Relaxed structures from a DFT study of interstitial H in amorphous Sn-Zn oxide (Sn:Zn = 1:1)

They can include metastable forms and reference structures, such as a clean host or a free molecule. Learned potentials proposed many of the starting structures, and made any amorphous part.

A periodic cell (HO93Sn31Zn31, charge -1), relaxed in HSE06:
156
Lattice="12.3863 0 0 0 12.3863 0 0 0 12.3863" pbc="T T T"
Zn 10.295 1.606 0.048
O 6.688 1.171 0.178
O 1.658 11.376 0.42
Zn 3.089 0.944 0.545
O 1.751 5.04 0.542
Zn 0.176 0.217 0.579
Sn 7.87 7.583 0.613
O 8.728 5.762 0.747
Zn 1.773 7.088 0.779
O 8.416 9.759 0.795
O 9.046 0.303 0.854
O 5.986 8.6 0.883
O 6.161 6 1.012
Zn 7.282 4.341 1.096
Sn 0.909 3.295 1.167
O 10.855 8.173 1.359
O 11.831 1.89 1.516
Zn 4.183 3.781 1.525
Sn 10.297 10.172 1.455
H 5.82 3.425 1.65
O 11.171 4.978 1.719
Sn 4.663 7.255 1.779
Sn 2.989 10.447 1.849
O 2.803 2.422 1.875
O 11.482 11.649 1.949
O 3.933 12.167 1.943
Sn 7.689 1.328 2.022
O 2.974 8.396 1.975
O 6.874 11.56 2.018
O 8.34 3.187 2.211
O 3.854 5.492 2.464
Zn 6.789 9.581 2.453
O 1 6.85 2.56
O 7.813 7.904 2.71
Sn 11.412 6.752 2.792
Zn 9.825 4.166 2.887
Zn 10.889 0.803 2.981
O 6.092 1.502 3.222
O 1.126 3.778 3.216
O 1.711 10.553 3.346
Zn 2.084 5.475 3.422
O 9.626 10.023 3.352
O 4.937 10.052 3.359
Sn 5.316 12.055 3.418
O 8.95 0.74 3.549
O 5.258 7.439 3.664
Zn 1.56 8.557 3.667
Zn 2.828 2.001 3.787
O 9.668 6.041 3.751
O 10.713 2.657 3.941
O 11.997 8.379 4.023
Zn 8.433 11.331 4.098
Zn 4.853 5.554 4.24
O 12.055 5.506 4.549
O 3.785 0.306 4.617
O 4.174 3.254 4.618
Sn 8.036 7.131 4.591
Zn 1.098 11.864 4.59
Sn 12.321 3.441 4.793
O 6.707 11.609 4.838
O 1.079 1.58 4.861
Zn 9.034 2.17 4.892
O 11.506 11.664 4.893
Zn 5.891 2.394 4.956
O 2.903 8.396 4.996
Sn 10.815 9.635 4.963
O 6.603 5.728 5.061
Sn 4.849 8.84 5.064
O 3.055 5.571 5.204
O 7.556 3.163 5.479
O 9.83 7.973 5.549
O 6.922 8.633 5.485
Sn 10.702 6.055 5.907
O 9.238 10.683 5.925
O 10.771 3.918 6.243
O 8.789 5.951 6.281
Sn 3.476 3.929 6.365
O 4.559 10.38 6.41
Zn 7.291 0.045 6.512
O 1.094 3.553 6.54
Zn 2.733 7.126 6.451
O 9.178 1.072 6.639
O 1.769 11.925 6.569
Sn 3.967 12.348 6.579
O 5.676 1.097 6.664
Sn 7.289 4.735 6.732
Sn 10.619 11.954 6.737
Zn 7.802 9.614 6.903
O 11.616 10.002 6.923
Sn 1.244 1.482 7.02
O 3.189 1.935 6.961
O 4.511 7.835 7.038
O 11.658 1.262 7.113
O 5.407 4.021 7.131
O 12.095 6.326 7.308
Sn 10.213 2.669 7.72
O 2.006 8.821 7.707
O 2.756 5.112 7.783
Zn 0.995 10.519 7.816
O 7.452 11.261 8.015
O 8.436 3.679 8.078
Zn 5.759 2.325 8.164
Sn 3.919 9.527 8.203
Sn 0.756 4.828 8.267
O 7.139 6.084 8.374
Zn 5.411 6.907 8.463
Zn 10.297 9.506 8.477
O 3.768 11.643 8.476
Zn 0.566 7.836 8.664
O 8.507 8.69 8.659
O 10.33 11.501 8.671
O 11.729 3.442 8.871
O 1.39 1.218 9.037
Zn 8.587 0.204 9.217
O 5.587 8.859 9.278
O 9.617 1.861 9.452
O 4.372 2.514 9.475
Zn 3.48 4.242 9.591
O 1.111 6.287 9.566
O 11.404 8.463 9.591
Zn 7.251 10.178 9.632
Zn 3.249 0.818 9.663
Sn 8.327 6.972 9.744
O 6.939 1.9 9.752
O 4.627 5.745 9.754
O 0.802 10.811 9.801
O 1.631 3.811 9.899
Sn 8.36 3.359 10.129
O 3.257 9.19 10.09
O 9.266 5.246 10.262
Sn 0.368 2.31 10.435
Zn 11.343 11.438 10.371
O 8.52 11.415 10.697
O 6.784 7.166 11.1
O 11.598 0.789 11.2
Sn 5.49 2.239 11.23
Zn 0.944 5.329 11.206
O 6.806 4.028 11.321
Sn 4.958 8.903 11.331
Sn 1.879 10.049 11.275
O 6.186 10.47 11.286
O 4.164 0.75 11.376
O 9.223 7.855 11.378
Sn 5.404 5.587 11.522
Sn 11.278 8.239 11.576
O 11.623 6.319 11.691
O 11.987 3.701 11.783
O 9.324 3.187 11.923
O 4.34 3.862 11.907
O 11.067 10.205 11.936
O 0.949 8.429 11.969
O 1.489 1.887 12.1
O 4.104 7.135 12.125
Sn 10.321 4.942 12.173
O 3.633 9.993 12.382
Sn 7.508 11.535 12.368

A periodic cell (HO93Sn31Zn31, charge -1), relaxed in r2SCAN:
156
Lattice="12.3863 0 0 0 12.3863 0 0 0 12.3863" pbc="T T T"
Sn 7.492 11.52 0.012
O 3.664 9.933 0.065
O 6.731 1.174 0.227
O 1.864 4.987 0.506
O 1.71 11.409 0.471
Zn 0.138 0.141 0.558
Zn 3.06 0.929 0.613
Sn 8.021 7.744 0.615
O 8.731 5.885 0.66
Zn 1.829 7.126 0.768
O 8.465 9.787 0.768
O 9.089 0.225 0.882
O 6.036 8.514 0.93
Zn 7.5 4.411 0.964
Sn 0.756 3.206 1.084
O 6.022 5.698 1.104
Zn 3.537 4.053 1.292
O 10.761 8.175 1.336
O 11.69 1.794 1.422
Sn 10.332 10.232 1.48
O 11.031 5.033 1.672
Sn 4.695 7.172 1.825
O 2.699 2.408 1.939
Sn 3.038 10.405 1.93
O 3.969 12.147 1.947
Sn 7.778 1.319 2.061
O 3.007 8.341 2.054
O 6.888 11.49 2.063
O 11.603 11.61 2.051
O 8.278 3.241 2.219
O 0.957 6.84 2.483
O 3.779 5.482 2.584
Zn 6.734 9.533 2.564
O 7.886 7.955 2.725
Sn 11.37 6.745 2.809
O 0.7 3.908 2.889
Zn 9.883 4.083 2.93
Zn 10.989 0.798 3.063
O 6.123 1.524 3.155
Zn 1.943 5.399 3.327
O 4.902 10.024 3.42
O 9.623 10.077 3.357
Sn 5.331 12.07 3.431
O 1.818 10.489 3.494
O 9.02 0.78 3.596
O 5.365 7.377 3.68
Zn 1.581 8.469 3.717
O 9.641 5.974 3.812
Zn 2.944 2.194 3.874
O 12.011 8.436 3.937
O 10.85 2.661 3.984
Zn 8.438 11.363 4.121
Zn 5.055 5.363 4.161
O 4.531 3.326 4.531
O 3.82 0.389 4.616
O 12.058 5.592 4.593
Sn 8.065 7.162 4.608
Zn 1.152 11.92 4.584
Sn 0.146 3.529 4.799
O 1.133 1.596 4.868
O 2.131 4.218 4.864
Sn 10.848 9.665 4.946
O 6.723 11.665 4.866
O 11.546 11.706 4.91
Zn 9.219 2.237 4.975
Zn 6.087 2.319 4.952
O 6.777 5.65 5
O 2.899 7.97 5.015
Sn 4.805 8.721 5.107
O 7.676 3.133 5.543
O 9.854 7.994 5.489
O 6.9 8.639 5.505
H 4.17 5.719 5.608
Sn 10.653 6.024 5.95
O 9.249 10.686 5.936
O 10.608 3.932 6.239
Sn 3.634 4.038 6.222
O 4.461 10.356 6.362
Zn 7.36 0.092 6.544
O 8.77 6.107 6.497
Sn 3.994 0 6.576
O 1.822 11.948 6.595
O 5.721 1.109 6.686
O 9.201 1.056 6.673
Zn 2.706 7.097 6.722
O 0.723 3.44 6.832
Sn 7.349 4.729 6.766
Sn 10.643 11.944 6.775
O 3.221 2.055 6.899
Zn 7.784 9.639 6.897
O 11.653 9.996 6.932
Sn 1.276 1.513 7.039
O 4.532 7.851 7.107
O 5.477 4.022 7.246
O 11.684 1.199 7.271
O 12.017 6.375 7.386
O 2.648 5.266 7.553
O 2.037 8.851 7.73
Sn 10.257 2.673 7.768
Zn 1.022 10.548 7.828
O 7.417 11.252 8.025
O 8.441 3.647 8.127
Zn 5.778 2.316 8.197
Sn 3.97 9.573 8.239
Sn 0.69 4.861 8.289
O 7.085 6.006 8.491
Zn 5.404 6.886 8.511
Zn 10.285 9.465 8.451
O 3.858 11.678 8.497
O 8.496 8.686 8.631
Zn 0.573 7.875 8.67
O 10.295 11.444 8.699
O 1.45 1.206 9.058
O 11.616 3.525 9.05
Zn 8.569 0.188 9.224
O 5.634 8.832 9.31
O 9.62 1.813 9.495
O 4.371 2.49 9.517
Zn 3.491 4.21 9.458
O 1.189 6.335 9.56
O 11.463 8.556 9.609
Zn 3.25 0.783 9.72
Sn 8.32 6.972 9.742
Zn 7.27 10.162 9.651
O 6.944 1.841 9.784
O 1.661 3.832 9.845
O 4.556 5.721 9.795
O 0.866 10.855 9.81
Sn 8.376 3.332 10.144
O 3.298 9.193 10.122
O 9.292 5.252 10.268
Zn 11.371 11.42 10.33
Sn 0.369 2.306 10.397
O 8.503 11.413 10.715
O 11.609 0.768 11.173
Zn 1.051 5.375 11.194
O 6.78 7.149 11.165
Sn 5.499 2.152 11.258
O 6.838 4.004 11.345
O 9.265 7.933 11.301
Sn 1.935 10.094 11.307
O 6.186 10.44 11.319
O 4.152 0.679 11.432
Sn 4.992 8.845 11.374
Sn 5.418 5.53 11.547
Sn 11.324 8.283 11.589
O 11.704 6.351 11.667
O 12.019 3.735 11.774
O 9.328 3.207 11.966
O 4.439 3.749 12.038
O 0.989 8.471 12.003
O 11.136 10.268 11.965
O 1.506 1.883 12.061
Sn 10.348 4.995 12.117
O 4.094 7.076 12.181
Zn 10.254 1.557 12.371

A periodic cell (HO93Sn31Zn31, charge -1), relaxed in HSE06:
156
Lattice="12.3863 0 0 0 12.3863 0 0 0 12.3863" pbc="T T T"
Sn 7.497 11.529 0.037
O 3.656 9.934 0.075
O 6.698 1.18 0.237
Zn 0.132 0.138 0.549
O 1.855 4.997 0.495
O 1.704 11.395 0.475
Zn 3.073 0.924 0.615
Sn 8.017 7.756 0.617
O 8.731 5.908 0.651
Zn 1.806 7.13 0.794
O 8.489 9.792 0.783
O 9.057 0.287 0.875
Zn 7.502 4.431 0.943
O 6.049 8.505 0.933
Sn 0.766 3.207 1.061
O 6.01 5.705 1.095
Zn 3.538 4.06 1.266
O 11.699 1.808 1.391
O 10.803 8.173 1.356
Sn 10.352 10.195 1.503
O 11.019 5.065 1.669
Sn 4.699 7.175 1.817
O 2.702 2.416 1.924
Sn 3.034 10.4 1.932
O 3.016 8.341 2.045
O 11.562 11.629 2.036
O 3.968 12.129 1.961
Sn 7.758 1.347 2.054
O 6.887 11.482 2.061
O 8.266 3.256 2.205
O 0.957 6.841 2.518
O 3.782 5.489 2.566
Zn 6.723 9.52 2.573
O 7.89 7.947 2.732
Sn 11.377 6.743 2.83
O 0.691 3.901 2.863
Zn 9.876 4.101 2.92
Zn 10.943 0.844 2.996
O 6.122 1.506 3.159
Zn 1.951 5.373 3.309
O 4.903 10.024 3.435
O 9.644 10.069 3.375
Sn 5.34 12.057 3.432
O 1.806 10.482 3.475
O 9.006 0.808 3.583
O 5.35 7.386 3.673
Zn 1.581 8.471 3.736
O 9.655 5.989 3.818
Zn 2.952 2.203 3.868
O 10.846 2.678 3.972
O 12.002 8.415 3.976
Zn 8.471 11.386 4.12
Zn 5.066 5.366 4.151
O 4.548 3.335 4.53
O 3.844 0.387 4.619
O 12.046 5.55 4.6
Sn 8.073 7.16 4.613
Zn 1.126 11.899 4.592
Sn 0.155 3.505 4.769
O 2.143 4.162 4.834
O 1.114 1.581 4.862
O 6.738 11.661 4.851
O 11.543 11.655 4.946
Zn 9.227 2.241 4.996
Zn 6.084 2.303 4.962
O 6.784 5.661 5.002
O 2.913 7.987 5.031
Sn 10.838 9.643 4.977
Sn 4.81 8.722 5.112
O 7.67 3.133 5.548
O 9.845 7.977 5.504
O 6.895 8.624 5.508
H 4.149 5.716 5.604
Sn 10.645 5.983 5.947
O 9.252 10.676 5.952
O 10.575 3.9 6.246
Sn 3.637 4.028 6.207
O 4.46 10.352 6.368
O 8.772 6.084 6.476
Zn 7.344 0.061 6.55
O 1.823 11.954 6.595
Sn 3.984 12.38 6.569
O 9.207 1.042 6.683
O 5.709 1.09 6.698
Zn 2.728 7.1 6.734
O 0.701 3.432 6.801
Sn 7.35 4.726 6.762
Sn 10.64 11.93 6.786
O 3.206 2.054 6.876
Zn 7.791 9.617 6.91
Sn 1.265 1.513 7.025
O 11.644 9.978 6.955
O 4.541 7.866 7.122
O 5.479 4.027 7.23
O 11.68 1.183 7.269
O 11.997 6.335 7.378
O 2.638 5.24 7.526
Sn 10.253 2.658 7.775
O 2.043 8.849 7.753
Zn 1.025 10.544 7.836
O 7.43 11.239 8.037
O 8.441 3.653 8.132
Zn 5.776 2.323 8.193
Sn 3.968 9.576 8.243
Sn 0.689 4.838 8.266
O 7.108 6.026 8.481
Zn 5.424 6.899 8.526
Zn 10.285 9.46 8.47
O 3.85 11.675 8.48
Zn 0.555 7.851 8.667
O 8.501 8.673 8.655
O 10.306 11.443 8.709
O 1.446 1.222 9.042
O 11.632 3.499 9.033
Zn 8.595 0.178 9.235
O 5.62 8.85 9.331
O 9.604 1.83 9.498
O 4.373 2.498 9.513
Zn 3.492 4.218 9.454
O 1.177 6.307 9.53
O 11.477 8.569 9.629
Zn 3.255 0.793 9.702
Zn 7.262 10.172 9.672
O 6.938 1.879 9.797
O 1.658 3.827 9.829
O 4.57 5.722 9.798
Sn 8.321 6.972 9.76
O 0.884 10.858 9.829
Sn 8.372 3.356 10.139
O 3.307 9.232 10.132
O 9.298 5.268 10.267
Zn 11.398 11.416 10.339
Sn 0.378 2.309 10.39
O 8.482 11.427 10.737
O 11.616 0.781 11.158
Zn 1.024 5.362 11.176
O 6.796 7.15 11.166
Sn 5.499 2.163 11.251
O 6.85 4.033 11.337
O 9.269 7.936 11.317
Sn 1.931 10.084 11.319
O 4.149 0.706 11.424
Sn 4.984 8.865 11.382
O 6.198 10.43 11.359
Sn 5.432 5.546 11.54
Sn 11.323 8.285 11.595
O 11.694 6.36 11.661
O 12.02 3.745 11.766
O 9.336 3.238 11.947
O 4.467 3.762 12.026
O 0.989 8.465 12
O 11.139 10.256 11.985
O 1.506 1.893 12.051
Sn 10.346 5.013 12.119
O 4.128 7.099 12.167
Zn 10.253 1.578 12.343

A periodic cell (HO93Sn31Zn31, charge -1), relaxed in r2SCAN:
156
Lattice="12.3863 0 0 0 12.3863 0 0 0 12.3863" pbc="T T T"
Zn 10.257 1.555 0.038
O 3.671 9.992 0.005
Sn 7.518 11.485 0.013
O 6.697 1.158 0.199
O 1.684 11.411 0.409
Zn 3.016 0.926 0.518
Zn 0.153 0.184 0.583
O 1.809 4.942 0.568
Sn 7.978 7.628 0.592
O 8.829 5.779 0.733
Zn 1.785 7.137 0.776
O 8.45 9.738 0.778
O 9.063 0.253 0.896
Zn 7.501 4.356 0.896
O 6.018 8.535 0.917
O 6.1 5.754 1.037
Sn 0.734 3.267 1.217
Zn 3.542 4.034 1.253
O 10.87 8.161 1.363
O 11.72 1.833 1.533
Sn 10.321 10.172 1.461
O 11.209 4.864 1.732
Sn 4.678 7.175 1.754
O 2.696 2.391 1.866
Sn 3.05 10.427 1.88
O 3.912 12.216 1.89
O 2.974 8.352 1.955
O 11.531 11.618 1.994
Sn 7.702 1.294 2.052
O 6.878 11.505 2.055
O 8.215 3.214 2.216
O 3.785 5.466 2.498
O 0.982 6.82 2.513
O 7.907 7.756 2.611
Zn 6.817 9.457 2.646
Sn 11.398 6.718 2.79
Zn 9.771 4.129 2.889
Zn 10.879 0.722 3.068
O 6.022 1.594 3.119
O 1.109 3.785 3.236
O 9.591 10.031 3.344
O 4.769 10.107 3.285
O 1.684 10.554 3.319
Sn 5.28 12.107 3.358
Zn 2.019 5.517 3.516
O 8.925 0.712 3.595
O 5.201 7.381 3.64
Zn 1.542 8.56 3.632
Zn 2.832 2.038 3.761
O 9.683 5.975 3.78
O 10.678 2.641 3.943
O 11.998 8.376 4.007
Zn 8.329 11.265 4.122
Zn 4.84 5.506 4.248
O 3.758 0.36 4.588
O 4.199 3.302 4.604
O 12.105 5.529 4.568
Sn 8.029 7.189 4.578
Zn 1.103 11.874 4.555
O 6.944 8.989 4.725
Sn 12.297 3.434 4.807
O 6.639 11.771 4.826
O 1.069 1.576 4.85
Zn 9.009 2.166 4.914
Zn 5.902 2.384 4.927
Sn 10.807 9.649 4.939
O 11.479 11.704 4.866
O 2.875 8.422 4.968
Sn 4.831 8.864 4.982
O 6.561 5.84 5.145
O 3.024 5.595 5.23
O 7.545 3.219 5.426
O 9.82 7.981 5.507
Sn 10.709 6.066 5.912
O 9.193 10.676 5.937
O 10.772 3.93 6.248
O 8.796 5.982 6.327
Sn 3.477 3.934 6.368
Zn 2.722 7.169 6.438
O 4.583 10.386 6.372
Zn 7.281 0.053 6.543
O 1.103 3.555 6.546
O 1.776 11.908 6.542
Sn 3.988 12.355 6.548
O 9.159 1.084 6.644
O 5.683 1.144 6.654
Sn 7.293 4.755 6.747
Sn 10.594 11.952 6.738
Zn 7.774 9.609 6.926
O 11.623 10.01 6.901
Sn 1.249 1.468 7.001
O 3.199 1.936 6.965
O 4.526 7.824 6.999
H 7.004 8.26 6.984
O 11.656 1.264 7.101
O 5.409 4.034 7.158
O 12.106 6.346 7.332
Sn 10.222 2.66 7.721
O 2.036 8.819 7.683
O 2.773 5.111 7.806
Zn 1.012 10.518 7.801
O 8.429 3.636 8.069
O 7.462 11.299 8.056
Zn 5.778 2.334 8.169
Sn 3.975 9.521 8.187
Sn 0.765 4.834 8.277
Zn 5.495 6.927 8.419
O 7.17 5.997 8.48
Zn 10.369 9.503 8.496
O 3.8 11.645 8.457
Zn 0.656 7.849 8.684
O 10.33 11.499 8.676
O 11.737 3.44 8.883
O 8.633 8.726 8.857
O 1.398 1.192 9.023
Zn 8.55 0.21 9.235
O 5.616 8.801 9.307
O 9.653 1.837 9.472
O 4.384 2.506 9.487
Zn 3.51 4.244 9.523
Zn 3.245 0.794 9.637
O 1.154 6.286 9.594
O 11.489 8.448 9.594
Zn 7.346 10.13 9.648
O 6.96 1.845 9.745
O 4.667 5.733 9.734
Sn 8.412 6.95 9.762
O 0.803 10.829 9.773
O 1.666 3.793 9.915
Sn 8.393 3.329 10.125
O 3.276 9.204 10.076
O 9.369 5.203 10.251
Sn 0.372 2.28 10.423
Zn 11.322 11.426 10.369
O 8.571 11.435 10.736
O 11.579 0.767 11.205
Sn 5.495 2.141 11.224
Zn 1.046 5.308 11.218
O 6.872 7.121 11.158
O 6.856 3.995 11.313
Sn 4.978 8.879 11.343
Sn 1.919 10.107 11.258
O 6.228 10.436 11.271
O 4.127 0.683 11.356
O 9.34 7.806 11.399
Sn 5.459 5.548 11.499
Sn 11.363 8.237 11.583
O 11.996 3.69 11.769
O 11.76 6.314 11.789
O 11.119 10.214 11.945
O 9.315 3.175 11.97
O 4.451 3.772 11.993
O 1.014 8.459 11.96
O 1.434 1.875 12.117
Sn 10.39 4.938 12.139
O 4.114 7.077 12.111

A periodic cell (HO93Sn31Zn31, charge -1), relaxed in HSE06:
156
Lattice="12.3863 0 0 0 12.3863 0 0 0 12.3863" pbc="T T T"
Zn 10.254 1.574 0.012
O 3.664 9.989 0.019
Sn 7.52 11.494 0.035
O 6.67 1.166 0.204
O 1.682 11.398 0.412
Zn 3.026 0.922 0.519
Zn 0.151 0.181 0.573
O 1.792 4.942 0.57
Sn 7.982 7.641 0.595
O 8.819 5.794 0.708
Zn 1.759 7.149 0.809
O 8.468 9.748 0.79
O 9.035 0.305 0.888
Zn 7.497 4.372 0.88
O 6.032 8.523 0.923
O 6.077 5.75 1.03
Sn 0.746 3.257 1.206
Zn 3.539 4.041 1.235
O 10.895 8.158 1.375
O 11.723 1.847 1.511
Sn 10.335 10.145 1.476
O 11.187 4.903 1.726
Sn 4.68 7.176 1.745
O 2.688 2.399 1.863
O 2.982 8.35 1.947
Sn 3.051 10.423 1.889
O 3.907 12.206 1.904
Sn 7.683 1.318 2.042
O 11.494 11.631 1.975
O 6.877 11.505 2.052
O 8.204 3.226 2.202
O 3.786 5.474 2.486
O 0.975 6.824 2.548
O 7.92 7.745 2.611
Zn 6.81 9.44 2.647
Sn 11.396 6.72 2.809
Zn 9.762 4.148 2.882
Zn 10.839 0.759 3.008
O 6.02 1.58 3.122
O 1.079 3.783 3.221
O 4.758 10.113 3.288
O 1.683 10.55 3.311
O 9.607 10.029 3.355
Sn 5.287 12.098 3.356
Zn 2.029 5.494 3.507
O 8.909 0.734 3.579
O 5.185 7.392 3.629
Zn 1.535 8.566 3.649
Zn 2.836 2.026 3.761
O 9.687 5.994 3.781
O 10.672 2.658 3.933
O 11.985 8.374 4.026
Zn 8.354 11.287 4.119
Zn 4.844 5.524 4.244
O 3.775 0.351 4.59
O 4.193 3.29 4.609
O 12.084 5.509 4.575
Sn 8.033 7.198 4.584
Zn 1.08 11.858 4.566
O 6.926 8.977 4.701
Sn 12.291 3.425 4.802
O 6.647 11.768 4.813
O 1.058 1.578 4.851
Zn 9.016 2.164 4.927
Zn 5.899 2.373 4.933
O 11.478 11.667 4.894
O 2.889 8.423 4.97
Sn 4.834 8.873 4.976
Sn 10.796 9.637 4.96
O 6.579 5.843 5.136
O 3.039 5.58 5.235
O 7.541 3.213 5.437
O 9.818 7.967 5.514
Sn 10.702 6.043 5.912
O 9.199 10.672 5.946
O 10.767 3.901 6.246
O 8.802 5.961 6.307
Sn 3.489 3.921 6.364
Zn 2.754 7.168 6.432
O 4.575 10.383 6.371
Zn 7.262 0.022 6.548
O 1.083 3.542 6.54
O 1.776 11.917 6.544
Sn 3.978 12.35 6.542
O 5.672 1.123 6.664
O 9.172 1.075 6.651
Sn 7.3 4.756 6.74
Sn 10.595 11.94 6.748
O 3.188 1.932 6.947
H 7.068 8.2 6.927
O 11.616 9.999 6.916
Sn 1.243 1.471 6.996
O 4.538 7.842 7.008
Zn 7.784 9.592 6.955
O 11.658 1.243 7.113
O 5.418 4.034 7.14
O 12.087 6.307 7.331
Sn 10.227 2.647 7.724
O 2.047 8.821 7.702
O 2.765 5.068 7.798
Zn 1.017 10.515 7.808
O 8.442 3.645 8.065
O 7.473 11.283 8.066
Zn 5.779 2.338 8.164
Sn 3.976 9.525 8.19
Sn 0.762 4.809 8.267
Zn 5.51 6.939 8.432
O 3.797 11.641 8.439
O 7.188 6.008 8.47
Zn 10.367 9.492 8.505
Zn 0.651 7.826 8.683
O 10.339 11.494 8.684
O 11.745 3.423 8.878
O 8.633 8.714 8.885
O 1.399 1.212 9.016
Zn 8.575 0.201 9.243
O 5.604 8.816 9.32
O 9.639 1.853 9.468
O 4.389 2.512 9.482
Zn 3.509 4.246 9.524
Zn 3.252 0.801 9.623
O 1.15 6.259 9.571
O 11.511 8.47 9.609
O 4.676 5.732 9.739
Zn 7.347 10.136 9.675
O 6.958 1.878 9.752
Sn 8.405 6.947 9.779
O 0.83 10.834 9.791
O 1.659 3.79 9.918
Sn 8.392 3.35 10.113
O 3.288 9.241 10.086
O 9.368 5.218 10.248
Sn 0.38 2.285 10.424
Zn 11.36 11.423 10.371
O 8.544 11.45 10.755
O 11.585 0.78 11.191
Sn 5.499 2.154 11.215
Zn 1.018 5.295 11.21
O 6.885 7.117 11.164
O 6.863 4.015 11.299
Sn 4.97 8.896 11.35
Sn 1.919 10.095 11.274
O 6.237 10.423 11.309
O 4.128 0.712 11.35
O 9.341 7.814 11.41
Sn 5.47 5.559 11.493
Sn 11.358 8.24 11.583
O 11.993 3.693 11.773
O 11.743 6.32 11.768
O 9.32 3.201 11.947
O 4.474 3.781 11.986
O 1.009 8.453 11.957
O 11.118 10.202 11.958
O 1.429 1.876 12.117
Sn 10.386 4.951 12.141
O 4.148 7.101 12.097

A periodic cell (HO93Sn31Zn31, charge -1), relaxed in r2SCAN:
156
Lattice="12.3863 0 0 0 12.3863 0 0 0 12.3863" pbc="T T T"
Zn 10.241 1.536 0.022
O 6.678 1.144 0.144
Sn 7.91 7.715 0.434
O 1.648 11.356 0.39
Zn 3.041 1 0.543
Zn 0.154 0.196 0.554
O 1.699 4.924 0.564
O 8.7 5.882 0.744
Zn 1.836 7.115 0.741
O 8.42 9.732 0.685
O 9.038 0.195 0.835
O 5.919 8.57 0.949
O 5.967 5.769 1.086
Sn 0.633 3.281 1.232
Zn 3.438 4.076 1.173
O 10.772 8.152 1.309
Sn 10.291 10.175 1.408
O 11.649 1.827 1.556
O 11.162 4.835 1.695
Zn 7.415 4.803 1.803
Sn 4.63 7.219 1.821
Sn 2.974 10.443 1.815
O 2.671 2.418 1.894
O 11.522 11.597 1.941
O 3.921 12.176 1.894
Sn 7.702 1.311 1.966
O 2.939 8.397 2.02
O 6.856 11.507 1.996
O 8.307 3.186 2.202
O 3.628 5.523 2.437
O 0.898 6.857 2.462
Zn 6.719 9.545 2.49
O 7.781 7.916 2.631
Sn 11.308 6.715 2.772
Zn 9.883 4.02 2.936
Zn 10.917 0.676 3.098
O 6.065 1.542 3.13
O 1.021 3.843 3.231
O 9.573 10.007 3.303
O 1.692 10.579 3.332
O 4.902 10.009 3.374
Sn 5.295 12.052 3.368
O 8.93 0.718 3.519
Zn 1.925 5.578 3.53
O 9.554 5.927 3.603
Zn 1.475 8.588 3.61
O 6.778 5.172 3.709
Zn 2.838 2.024 3.773
O 5.235 7.25 3.769
O 10.711 2.592 4.038
Zn 4.755 5.262 4.033
O 11.927 8.367 4.008
Zn 8.362 11.297 4.026
H 7.187 4.388 4.214
Sn 7.91 6.988 4.417
O 3.797 0.346 4.59
O 4.248 3.286 4.578
O 11.987 5.593 4.56
Zn 1.082 11.898 4.556
O 1.103 1.606 4.834
Sn 12.289 3.494 4.848
O 6.677 11.649 4.807
O 11.452 11.728 4.81
Zn 8.971 2.128 4.877
Zn 5.935 2.338 4.94
Sn 10.719 9.594 4.945
O 2.791 8.35 4.956
Sn 4.757 8.741 5.08
O 3.017 5.534 5.216
O 7.577 3.347 5.257
O 6.867 8.553 5.437
O 9.745 7.809 5.532
O 9.194 10.671 5.874
Sn 10.958 6.244 6.187
O 10.753 4.09 6.257
Sn 3.568 3.942 6.373
Zn 2.473 7.121 6.416
O 4.54 10.36 6.372
Zn 7.282 0.024 6.497
O 1.753 11.942 6.533
O 9.126 1.108 6.601
O 5.714 1.161 6.611
O 1.096 3.576 6.55
Sn 3.992 12.355 6.554
Sn 7.443 4.96 6.726
Sn 10.586 12.005 6.669
Zn 7.751 9.571 6.847
O 11.598 10.023 6.843
O 3.217 1.944 6.925
O 11.635 1.345 7.015
Sn 1.251 1.507 6.984
O 5.546 4.114 7.03
O 4.406 7.753 7.016
O 0.435 6.475 7.052
Sn 10.239 2.761 7.699
O 1.995 8.924 7.696
Zn 0.978 10.58 7.793
O 2.88 4.992 7.884
O 10.075 6.212 7.921
O 8.374 3.654 7.995
O 7.414 11.244 7.972
Zn 5.887 2.417 8.107
Sn 3.924 9.512 8.181
Sn 0.888 4.833 8.308
O 7.222 6.18 8.41
Zn 10.349 9.572 8.431
Zn 5.452 6.932 8.479
O 8.565 8.793 8.539
O 3.784 11.662 8.456
O 10.338 11.56 8.613
Zn 0.687 7.877 8.705
O 11.791 3.48 8.851
O 1.39 1.225 9.007
Zn 8.508 0.233 9.174
O 5.607 8.862 9.19
Sn 8.86 6.912 9.334
O 9.668 1.878 9.4
O 4.441 2.507 9.399
O 11.429 8.443 9.525
Zn 3.254 0.83 9.611
O 1.085 6.291 9.641
Zn 7.288 10.098 9.583
O 7 1.744 9.669
Zn 3.543 4.221 9.653
O 4.638 5.781 9.79
O 0.788 10.82 9.775
O 1.676 3.796 9.997
Sn 8.36 3.303 10.108
O 3.264 9.091 10.07
O 9.265 5.14 10.321
Zn 11.302 11.427 10.338
Sn 0.352 2.291 10.431
O 8.531 11.41 10.64
O 6.707 3.953 11.045
O 11.56 0.759 11.179
Sn 5.513 2.184 11.16
Zn 0.883 5.301 11.248
O 6.636 7.281 11.204
O 9.257 7.825 11.159
Sn 1.907 10.043 11.232
O 6.197 10.383 11.245
Sn 4.979 8.777 11.323
O 4.097 0.768 11.353
Sn 5.484 5.546 11.532
Sn 11.297 8.211 11.533
O 11.905 3.663 11.766
O 11.586 6.278 11.754
O 0.955 8.414 11.933
O 11.064 10.19 11.886
O 9.236 3.098 11.956
O 4.393 3.788 11.952
O 1.371 1.847 12.166
Sn 10.223 4.888 12.163
O 3.987 7.04 12.207
Sn 7.477 11.499 12.305
O 3.65 9.948 12.355
